First-principles data

vdW-DF-cx gives a (11$\bar{2}$0)-oriented Be$_{3}$ZnS$_{2}$Te$_{2}$ surface (space group R3m, #160) (film 3.8 angstroms in thickness) (remark: doubtful: it includes the strain energy of another functional's geometry) a surface energy of 0.5 J/m².
MACE-MPA-0 (machine-learned potential) predicts that a (11$\bar{2}$0)-oriented ilmenite-type magnesium titanate surface (film 10.1 angstroms in thickness) has a surface energy of 1.2 J/m².
MS2 predicts that the (11-20) surface of LiGaSe2 (space group R3m) (8.1 Å film) (remark: doubtful: it includes the strain energy of another functional's geometry) has a surface energy of 0.3 J/m².
DFT (r2SCAN) gives the (100) surface of MgGeO3 (space group C2/m) (12.4 Å film) (remark: doubtful: it includes the strain energy of another functional's geometry) a surface energy of 0.4 J/m².